DFT results

P63/mmc MoS2(0001) on Pm-3m TlCl(110), fit 3; r2SCAN+rVV10 with HSE06 band edges; VBM of MoS2 relative to TlCl 0.324 eV; CBM of MoS2 relative to TlCl -0.495 eV
TiTe2(0001) [P-3m1]/BaSe(100) [Fm-3m] interface; r2SCAN+rVV10; minimum atom–atom distance between film and substrate 3.72 Å; interfacial dipole 0.678 eV